Calculations on Hf₂S₂SeTe (Cm) with r2SCAN+D3(BJ) yield a V/N of 25 A^3/atom.
With PBEsol+SOC, we obtain for V7Ir (Im-3m) an average DOS within approximately ±0.2 eV of the Fermi level of 1.212 states/eV per atom.
Calculations on V₂TaNbO₈ (Cmm2) (spin-restricted) with DFT-r2SCAN yield a V/N of 11 A^3/atom.
With DFT-HSE06, we obtain for SrAg₃ (Pmmn) an average DOS within approximately ±0.2 eV of the Fermi level of 0.334 states/eV per atom and a structural energy difference relative to the R-3m form of -0.44 meV atom⁻¹.
With vdW-DF2, we obtain for Co₂RuNiCu₃ (Amm2) a net magnetic moment μ of 0.2 μB/atom.
With HSEsol, we obtain for In2BiSe (R-3m) (on the lattice of In2BiTe) a calculated band gap of 0.0 eV.
Calculations on GaAl₆Sb₄As₃ (R3m) ((0001) in-plane biaxial strain of -1.5%) with DFT-r2SCAN yield an energy difference ΔE with respect to the unstrained lattice of 5.358 meV atom⁻¹ and a mean in-plane stress σ∥ (positive = tensile) of -2.190 GPa.
Calculations on XeF₄ (I4/m) (under 2 GPa pressure) with PBEsol+D3(BJ) yield a calculated band gap of 3.0 eV.
Calculations on Cs₃Cl₂Br (P-6m2) (+1.6% [0001] uniaxial strain, lateral dimensions fixed) with DFT (LDA) yield an energy difference ΔE with respect to the unstrained lattice of 1.131 meV atom⁻¹ and an axial stress under uniaxial loading (tensile positive) of 0.559 GPa.
With HSE03, we obtain for C₆H₆GaIO₂ (P-1) (remark: doubtful) an orientationally averaged effective hole mass (harmonic average) of 4.224 m_0.
With DFT-PBEsol, we obtain for V₂Cr₂Al₅ (Immm) a net magnetic moment μ of 0.2 μB/atom.
With DFT-r2SCAN, we obtain for CrPt4Ag3 (I4/mmm) an average DOS within approximately ±0.2 eV of the Fermi level of 0.504 states/eV per atom, a spin polarisation of the electronic states near the Fermi level of 17.30 % and a max. atomic spin moment ms of 3.255 Bohr magnetons.
With TM, we obtain for WAs (Cmcm) a calculated band gap of 0.0 eV.
Calculations on Fe₃Ni₇ (C2/m) with HSE03 yield an average DOS within approximately ±0.2 eV of the Fermi level of 0.211 states/eV per atom, a spin polarisation of the electronic states near the Fermi level of 0.05 % and a max. atomic spin moment ms of 3.474 Bohr magnetons.
With SevenNet-0 (machine-learned potential), we obtain for GaIn₃AlN₅ (R3m) a minimum optical phonon frequency ω_min at the Γ point (imaginary modes negative) of 55.69 1/cm.
Calculations on CuAlOSe (P4/nmm) with DFT-HSE06 (remark: doubtful: it includes the strain energy of another functional's geometry) yield a ΔEf of -1.2 eV per atom.
Calculations on Kr (Fm-3m) with HLE17 (remark: doubtful: the result may owe much to the strain of another method's geometry) yield a CBM effective mass of 0.60 m_0. Experimentally, Kr (solid, Fm-3m) has an electron mass of 0.5 m_e (from Wannier series of methyl iodide impurity, impurity absorption spectra).
With DFT-HSE06, we obtain for Y2Zr2O7 (Fd-3m) a V/N of 13 A^3/atom.
With DFT-r2SCAN, we obtain for Mg3TiRh4 (P4/mmm) (+3.6% uniaxial strain along [001], other dimensions held) an average DOS within approximately ±0.2 eV of the Fermi level of 0.375 states/eV per atom and an axial stress under uniaxial loading (tensile positive) of 7.077 GPa.
Calculations on C₂H₅Cl (P2₁/c) (under 3 GPa pressure) with SevenNet-0+D3(BJ) (machine-learned potential) (remark: without LO-TO splitting) yield a highest phonon wavenumber at q = 0 (without LO–TO splitting) of 3202 1/cm.
Calculations on InAl5As4Bi2 (P3m1) with PET-OMAD-S (machine-learned potential) yield a ΔEf of -0.2 eV per atom.
With DFT-r2SCAN, we obtain for Cd₂Mn₂SSe₃ (P1) a calculated band gap of 1.8 eV.
Calculations on MgCdSe2 (P-4m2) with GLLB-SC yield a CBM effective mass of 0.18 m_0.
With SevenNet-0+D3(BJ) (machine-learned potential), we obtain for C₅₂H₃₂N₆ (P-1) (under 1 GPa pressure) (remark: without LO-TO splitting) a highest phonon wavenumber at q = 0 (without LO–TO splitting) of 3217 1/cm.